formula, symmetry, theory, net magnetic moment [μB per atom]
W10Mg6Li3NaN20, Pmm2, r²SCAN, 0.00